Relaxed structures from a DFT study of interstitial Cu at the P core of the Lomer edge dislocation in GaP (F-43m)

They can include metastable forms and reference structures, such as a clean host or a free molecule. Learned potentials proposed many of the starting structures, and made any amorphous part.

The defect in the dipole's cell (CuGa280P280, charge -2, net moment 1 μB), relaxed in r2SCAN:
561
Lattice="19.1433 -19.3605 -1.9294 19.1434 19.3605 1.9258 0 0 15.4207" pbc="T T T"
Ga 19.176 -17.294 -0.003
P 21.194 -15.915 -0.001
P 17.387 -15.843 0.002
Ga 19.664 -11.766 0
Ga 23.497 -11.807 -0.001
Ga 15.907 -11.679 -0.003
Ga 12.146 -11.518 -0.003
P 25.493 -10.463 -0.002
P 21.599 -10.385 -0.001
P 10.207 -10.26 -0.001
P 14.076 -10.266 -0.001
P 17.819 -10.34 -0.001
Ga 8.295 -6.417 0
Ga 12.121 -6.418 -0.001
Ga 15.874 -6.313 -0.001
Ga 19.598 -6.222 -0.002
Ga 23.464 -6.205 -0.002
Ga 27.389 -6.152 -0.001
Ga 31.318 -6.154 -0.001
P 10.208 -5.163 -0.001
P 6.46 -5.025 0
P 13.956 -5.027 -0.001
P 17.659 -4.842 -0.001
P 21.472 -4.829 -0.002
P 25.363 -4.774 -0.002
P 33.34 -4.779 -0.003
P 29.354 -4.728 0
Ga 29.907 -1.251 -0.004
Ga 9 -1.191 -0.001
Ga 11.421 -1.192 0
Ga 5.332 -0.79 0
Ga 15.09 -0.79 -0.001
Ga 1.484 -0.708 0
Ga 18.946 -0.711 -0.001
Ga 22.833 -0.658 -0.001
Ga 26.812 -0.581 -0.003
Ga 35.884 -0.638 -0.003
Cu 32.236 -0.518 -0.006
P 18.786 -18.643 1.923
Ga 21.4 -14.551 1.927
Ga 17.595 -14.499 1.929
P 23.409 -13.203 1.926
P 19.552 -13.13 1.929
P 15.833 -13.001 1.926
Ga 10.208 -8.97 1.927
Ga 14.068 -8.974 1.926
Ga 17.825 -9 1.926
Ga 21.606 -8.995 1.926
Ga 25.487 -9.033 1.929
P 8.274 -7.707 1.927
P 12.142 -7.708 1.927
P 15.947 -7.628 1.927
P 19.691 -7.593 1.926
P 23.536 -7.614 1.926
P 27.413 -7.582 1.932
Ga 10.209 -3.883 1.927
Ga 6.578 -3.717 1.927
Ga 13.839 -3.718 1.927
Ga 17.467 -3.483 1.926
Ga 21.287 -3.45 1.925
Ga 25.221 -3.368 1.93
Ga 33.475 -3.358 1.912
Ga 29.376 -3.245 1.92
P 8.453 -2.43 1.927
P 11.965 -2.431 1.928
P 4.921 -2.129 1.927
P 15.496 -2.129 1.927
P 19.282 -2.064 1.926
P 23.138 -2.03 1.923
P 35.566 -2.026 1.914
P 27.136 -1.941 1.941
P 31.587 -1.909 1.907
Ga 7.863 1.832 1.928
Ga 12.555 1.831 1.927
Ga 3.892 2.016 1.929
Ga 16.527 2.015 1.926
Ga 20.387 2.064 1.927
Ga 24.15 2.127 1.92
Ga 34.567 2.125 1.899
Ga 30.998 2.528 1.908
Ga 27.68 2.587 1.94
P 10.21 2.982 1.928
P 5.996 3.33 1.928
P 14.423 3.329 1.927
P 18.37 3.443 1.927
P 22.176 3.513 1.926
P 32.941 3.748 1.923
P 25.737 3.783 1.934
P 29.361 4.104 1.926
Ga 8.271 7.414 1.928
Ga 12.146 7.414 1.927
Ga 16.063 7.554 1.927
Ga 19.893 7.597 1.927
Ga 23.645 7.692 1.926
Ga 27.412 7.845 1.925
P 10.208 8.876 1.928
P 14.067 8.898 1.928
P 17.958 8.978 1.927
P 21.734 9.028 1.926
P 25.481 9.097 1.926
Ga 19.959 13.143 1.926
Ga 23.685 13.05 1.926
Ga 16.096 13.157 1.927
P 18.086 14.534 1.927
P 21.9 14.52 1.926
P 33.342 -4.772 3.846
Ga 35.855 -0.665 3.844
Ga 31.923 -0.599 3.835
P 34.052 0.807 3.841
P 28.223 1.283 3.849
Ga 33.039 5.074 3.843
Ga 29.353 5.353 3.849
Ga 19.163 -17.301 3.852
P 17.37 -15.857 3.855
P 21.184 -15.919 3.853
Ga 19.663 -11.766 3.855
Ga 23.495 -11.809 3.855
Ga 15.906 -11.678 3.853
Ga 12.146 -11.516 3.854
P 25.491 -10.468 3.855
P 21.599 -10.385 3.854
P 10.208 -10.259 3.855
P 14.076 -10.265 3.855
P 17.819 -10.339 3.854
Ga 8.295 -6.417 3.855
Ga 12.12 -6.417 3.854
Ga 15.874 -6.312 3.854
Ga 19.598 -6.222 3.854
Ga 23.46 -6.209 3.855
Ga 27.388 -6.138 3.859
Ga 31.318 -6.134 3.855
P 10.208 -5.163 3.855
P 6.46 -5.025 3.855
P 13.956 -5.026 3.855
P 17.659 -4.842 3.854
P 21.472 -4.829 3.853
P 25.359 -4.778 3.854
P 29.348 -4.687 3.86
Ga 8.997 -1.191 3.855
Ga 11.419 -1.191 3.855
Ga 5.323 -0.79 3.855
Ga 15.092 -0.791 3.854
Ga 1.464 -0.71 3.854
Ga 18.949 -0.712 3.854
Ga 22.837 -0.667 3.852
Ga 26.761 -0.586 3.851
P 7.428 0.514 3.855
P 12.989 0.513 3.855
P 3.522 0.668 3.855
P 16.894 0.668 3.854
P 20.77 0.716 3.854
P 24.642 0.806 3.852
P 30.463 1.275 3.851
Ga 10.209 4.449 3.855
Ga 6.155 4.714 3.856
Ga 14.262 4.713 3.855
Ga 18.159 4.809 3.855
Ga 21.962 4.863 3.855
Ga 25.649 5.096 3.859
P 8.25 5.966 3.855
P 12.167 5.966 3.855
P 16.15 6.157 3.855
P 20.005 6.232 3.855
P 23.713 6.374 3.857
P 27.419 6.565 3.853
P 31.285 6.565 3.853
Ga 10.209 10.322 3.857
Ga 14.073 10.328 3.859
Ga 17.952 10.368 3.855
Ga 21.73 10.367 3.854
Ga 25.489 10.39 3.853
P 16.023 11.748 3.855
P 23.611 11.735 3.854
P 12.147 11.778 3.861
P 19.865 11.772 3.854
Ga 18.268 15.916 3.852
Ga 22.092 15.879 3.854
P 20.279 17.298 3.852
P 18.782 -18.646 5.781
Ga 21.395 -14.554 5.781
Ga 17.59 -14.503 5.781
P 23.406 -13.206 5.781
P 19.549 -13.132 5.781
P 15.833 -12.999 5.781
Ga 10.208 -8.969 5.782
Ga 14.069 -8.972 5.782
Ga 17.825 -9 5.782
Ga 21.605 -8.996 5.782
Ga 25.487 -9.034 5.781
P 8.274 -7.706 5.783
P 12.142 -7.707 5.782
P 15.947 -7.627 5.782
P 19.691 -7.593 5.781
P 23.535 -7.616 5.782
P 27.413 -7.581 5.782
Ga 10.208 -3.883 5.782
Ga 6.575 -3.716 5.783
Ga 13.84 -3.717 5.782
Ga 17.47 -3.483 5.781
Ga 21.295 -3.451 5.781
Ga 25.238 -3.375 5.781
Ga 33.462 -3.374 5.776
Ga 29.358 -3.246 5.784
P 8.452 -2.43 5.782
P 11.964 -2.431 5.783
P 4.917 -2.129 5.783
P 15.498 -2.13 5.782
P 19.288 -2.064 5.781
P 23.151 -2.034 5.781
P 35.548 -2.031 5.776
P 27.158 -1.929 5.78
P 31.543 -1.929 5.78
Ga 7.859 1.831 5.783
Ga 12.556 1.831 5.782
Ga 3.884 2.014 5.783
Ga 16.53 2.014 5.782
Ga 20.391 2.061 5.782
Ga 24.159 2.124 5.78
Ga 34.534 2.116 5.77
Ga 27.697 2.561 5.776
Ga 30.998 2.556 5.772
P 10.208 2.981 5.783
P 5.991 3.329 5.783
P 14.424 3.329 5.782
P 18.373 3.442 5.782
P 22.182 3.508 5.783
P 25.755 3.769 5.782
P 32.94 3.763 5.779
P 29.349 4.11 5.778
Ga 8.271 7.411 5.784
Ga 12.146 7.412 5.783
Ga 16.064 7.552 5.783
Ga 19.893 7.598 5.782
Ga 23.645 7.694 5.784
Ga 27.413 7.846 5.78
P 10.208 8.873 5.784
P 14.068 8.893 5.784
P 17.958 8.977 5.782
P 21.733 9.029 5.783
P 25.482 9.098 5.781
Ga 19.958 13.143 5.781
Ga 23.685 13.051 5.781
Ga 16.096 13.157 5.782
P 18.085 14.535 5.78
P 21.899 14.52 5.781
Ga 19.163 -17.301 7.71
P 17.371 -15.856 7.707
P 21.184 -15.92 7.708
Ga 19.663 -11.767 7.708
Ga 23.495 -11.809 7.708
Ga 15.906 -11.678 7.711
Ga 12.146 -11.516 7.71
P 25.491 -10.467 7.708
P 21.598 -10.386 7.708
P 10.208 -10.259 7.71
P 14.076 -10.265 7.709
P 17.819 -10.34 7.709
Ga 8.295 -6.416 7.71
Ga 12.12 -6.417 7.71
Ga 15.874 -6.312 7.71
Ga 19.599 -6.222 7.709
Ga 23.461 -6.208 7.709
Ga 27.388 -6.143 7.709
Ga 31.318 -6.143 7.709
P 10.208 -5.162 7.71
P 6.459 -5.025 7.71
P 13.956 -5.026 7.71
P 17.66 -4.842 7.709
P 21.475 -4.829 7.709
P 25.364 -4.777 7.709
P 33.338 -4.775 7.707
P 29.352 -4.689 7.709
Ga 8.996 -1.19 7.71
Ga 11.419 -1.191 7.71
Ga 5.32 -0.791 7.71
Ga 15.093 -0.791 7.709
Ga 1.46 -0.713 7.711
Ga 18.952 -0.713 7.709
Ga 22.842 -0.67 7.709
Ga 35.855 -0.671 7.707
Ga 26.782 -0.585 7.708
Ga 31.914 -0.588 7.708
P 7.425 0.513 7.71
P 12.989 0.513 7.71
P 3.517 0.666 7.711
P 16.896 0.666 7.709
P 20.773 0.715 7.709
P 24.652 0.797 7.709
P 34.043 0.795 7.707
P 28.228 1.289 7.709
P 30.468 1.287 7.707
Ga 10.208 4.448 7.71
Ga 6.152 4.713 7.71
Ga 14.263 4.713 7.71
Ga 18.161 4.808 7.71
Ga 21.962 4.864 7.708
Ga 25.657 5.087 7.709
Ga 33.04 5.08 7.707
Ga 29.35 5.351 7.708
P 8.249 5.964 7.711
P 12.167 5.965 7.71
P 16.152 6.155 7.71
P 20.005 6.233 7.709
P 23.719 6.368 7.709
P 27.419 6.566 7.708
P 31.281 6.564 7.708
Ga 10.209 10.322 7.71
Ga 14.073 10.328 7.71
Ga 17.952 10.367 7.71
Ga 21.729 10.369 7.709
Ga 25.49 10.39 7.709
P 16.023 11.747 7.71
P 23.611 11.735 7.709
P 12.146 11.782 7.71
P 19.863 11.774 7.709
Ga 18.26 15.912 7.708
Ga 22.087 15.88 7.708
P 20.269 17.298 7.708
P 18.787 -18.643 9.639
Ga 21.399 -14.552 9.635
Ga 17.595 -14.499 9.634
P 23.408 -13.205 9.635
P 19.552 -13.13 9.634
P 15.833 -13.001 9.638
Ga 10.208 -8.97 9.638
Ga 14.068 -8.974 9.637
Ga 17.825 -9 9.637
Ga 21.605 -8.997 9.635
Ga 25.487 -9.034 9.635
P 8.274 -7.707 9.637
P 12.142 -7.708 9.637
P 15.947 -7.628 9.637
P 19.691 -7.593 9.636
P 23.535 -7.616 9.635
P 27.414 -7.58 9.636
Ga 10.208 -3.883 9.638
Ga 6.575 -3.716 9.638
Ga 13.84 -3.717 9.637
Ga 17.47 -3.483 9.637
Ga 21.295 -3.451 9.637
Ga 25.238 -3.374 9.637
Ga 33.462 -3.375 9.639
Ga 29.358 -3.246 9.634
P 8.452 -2.43 9.637
P 11.964 -2.431 9.637
P 4.917 -2.129 9.639
P 15.498 -2.13 9.637
P 19.288 -2.064 9.637
P 23.151 -2.033 9.638
P 35.548 -2.032 9.638
P 27.159 -1.929 9.636
P 31.543 -1.929 9.635
Ga 7.859 1.83 9.638
Ga 12.556 1.83 9.637
Ga 3.884 2.013 9.638
Ga 16.53 2.014 9.636
Ga 20.391 2.061 9.637
Ga 24.158 2.125 9.637
Ga 34.535 2.117 9.644
Ga 27.697 2.56 9.642
Ga 30.998 2.555 9.643
P 10.208 2.98 9.637
P 5.991 3.328 9.638
P 14.424 3.328 9.637
P 18.373 3.441 9.637
P 22.181 3.509 9.634
P 25.755 3.768 9.635
P 32.94 3.763 9.636
P 29.349 4.109 9.638
Ga 8.271 7.412 9.637
Ga 12.146 7.412 9.637
Ga 16.064 7.553 9.637
Ga 19.893 7.597 9.636
Ga 23.645 7.694 9.633
Ga 27.413 7.846 9.636
P 10.209 8.874 9.638
P 14.068 8.895 9.638
P 17.959 8.977 9.637
P 21.733 9.029 9.635
P 25.482 9.097 9.636
Ga 19.957 13.144 9.637
Ga 23.683 13.052 9.636
Ga 16.097 13.154 9.637
P 18.082 14.536 9.637
P 21.898 14.521 9.637
Ga 19.176 -17.294 11.565
P 21.194 -15.915 11.563
P 17.388 -15.843 11.56
Ga 19.664 -11.766 11.563
Ga 23.495 -11.809 11.563
Ga 15.907 -11.679 11.566
Ga 12.146 -11.518 11.566
P 25.492 -10.467 11.562
P 21.599 -10.385 11.563
P 10.207 -10.26 11.565
P 14.076 -10.266 11.565
P 17.819 -10.34 11.564
Ga 8.295 -6.417 11.565
Ga 12.12 -6.418 11.565
Ga 15.874 -6.313 11.564
Ga 19.598 -6.222 11.564
Ga 23.46 -6.21 11.562
Ga 27.389 -6.136 11.559
Ga 31.318 -6.133 11.562
P 10.208 -5.163 11.565
P 6.46 -5.025 11.565
P 13.956 -5.027 11.565
P 17.659 -4.842 11.564
P 21.472 -4.829 11.565
P 25.359 -4.779 11.563
P 33.343 -4.772 11.569
P 29.349 -4.685 11.56
Ga 8.997 -1.191 11.565
Ga 11.419 -1.191 11.565
Ga 5.323 -0.79 11.566
Ga 15.092 -0.791 11.565
Ga 1.464 -0.71 11.567
Ga 18.949 -0.712 11.564
Ga 22.836 -0.666 11.566
Ga 35.855 -0.665 11.57
Ga 26.759 -0.586 11.566
Ga 31.927 -0.598 11.58
P 7.428 0.514 11.566
P 12.989 0.513 11.565
P 3.522 0.668 11.567
P 16.894 0.668 11.564
P 20.769 0.716 11.565
P 24.641 0.807 11.564
P 34.054 0.809 11.573
P 28.224 1.282 11.568
P 30.464 1.274 11.564
Ga 10.209 4.449 11.564
Ga 6.154 4.713 11.565
Ga 14.263 4.713 11.564
Ga 18.16 4.809 11.564
Ga 21.962 4.863 11.563
Ga 25.649 5.096 11.557
Ga 33.039 5.074 11.571
Ga 29.353 5.353 11.567
P 8.25 5.965 11.565
P 12.167 5.965 11.565
P 16.151 6.156 11.564
P 20.005 6.232 11.563
P 23.713 6.373 11.56
P 27.419 6.565 11.563
P 31.285 6.565 11.563
Ga 10.21 10.322 11.565
Ga 14.072 10.328 11.565
Ga 17.952 10.367 11.564
Ga 21.73 10.367 11.563
Ga 25.489 10.39 11.564
P 16.023 11.748 11.565
P 23.611 11.735 11.563
P 12.146 11.782 11.566
P 19.864 11.772 11.564
Ga 18.26 15.912 11.566
Ga 22.087 15.879 11.565
P 20.269 17.298 11.565
P 18.817 -18.638 13.492
Ga 21.401 -14.55 13.491
Ga 17.599 -14.497 13.492
P 23.411 -13.203 13.491
P 19.555 -13.127 13.492
P 15.832 -13.003 13.492
Ga 10.207 -8.97 13.493
Ga 14.069 -8.974 13.492
Ga 17.826 -9 13.492
Ga 21.606 -8.996 13.492
Ga 25.488 -9.033 13.488
P 8.274 -7.707 13.493
P 12.142 -7.708 13.492
P 15.947 -7.628 13.492
P 19.691 -7.593 13.492
P 23.536 -7.614 13.492
P 27.413 -7.581 13.486
Ga 10.209 -3.883 13.493
Ga 6.578 -3.717 13.493
Ga 13.839 -3.718 13.492
Ga 17.467 -3.483 13.492
Ga 21.287 -3.45 13.493
Ga 25.219 -3.367 13.487
Ga 33.478 -3.357 13.502
Ga 29.375 -3.239 13.503
P 8.454 -2.43 13.492
P 11.964 -2.431 13.492
P 4.922 -2.129 13.494
P 15.496 -2.129 13.492
P 19.282 -2.064 13.492
P 23.136 -2.03 13.495
P 35.568 -2.026 13.5
P 27.133 -1.94 13.474
P 31.594 -1.906 13.507
Ga 7.863 1.832 13.492
Ga 12.555 1.831 13.492
Ga 3.892 2.016 13.493
Ga 16.527 2.015 13.492
Ga 20.386 2.064 13.492
Ga 24.15 2.128 13.497
Ga 34.568 2.126 13.516
Ga 30.999 2.528 13.506
Ga 27.681 2.587 13.476
P 10.21 2.982 13.493
P 5.996 3.33 13.493
P 14.423 3.329 13.493
P 18.369 3.443 13.492
P 22.176 3.513 13.492
P 32.942 3.748 13.492
P 25.737 3.783 13.483
P 29.361 4.104 13.49
Ga 8.271 7.411 13.492
Ga 12.146 7.412 13.492
Ga 16.064 7.552 13.492
Ga 19.893 7.597 13.491
Ga 23.645 7.692 13.491
Ga 27.412 7.845 13.491
P 10.208 8.873 13.492
P 14.068 8.893 13.492
P 17.959 8.977 13.491
P 21.734 9.028 13.491
P 25.481 9.097 13.491
Ga 19.959 13.143 13.492
Ga 23.684 13.051 13.491
Ga 16.097 13.156 13.492
P 18.086 14.535 13.494
P 21.899 14.52 13.492
P 7.433 0.515 15.421
P 12.988 0.514 15.42
P 3.535 0.669 15.421
P 16.892 0.668 15.419
P 20.764 0.718 15.42
P 24.641 0.806 15.419
P 34.097 0.82 15.417
P 30.464 1.228 15.417
P 28.191 1.351 15.419
Ga 10.209 4.45 15.421
Ga 6.156 4.714 15.421
Ga 14.262 4.714 15.42
Ga 18.158 4.81 15.42
Ga 21.959 4.865 15.419
Ga 25.652 5.092 15.419
Ga 33.038 5.07 15.418
Ga 29.35 5.347 15.418
P 8.251 5.966 15.421
P 12.167 5.966 15.421
P 16.15 6.157 15.421
P 20.003 6.234 15.419
P 23.715 6.371 15.419
P 27.419 6.564 15.418
P 31.283 6.561 15.418
Ga 10.209 10.322 15.419
Ga 14.073 10.328 15.417
Ga 17.952 10.367 15.419
Ga 21.73 10.367 15.419
Ga 25.489 10.389 15.419
P 16.024 11.748 15.419
P 23.611 11.735 15.419
P 12.147 11.778 15.416
P 19.865 11.772 15.419
Ga 18.27 15.916 15.421
Ga 22.093 15.879 15.419
P 20.28 17.299 15.421
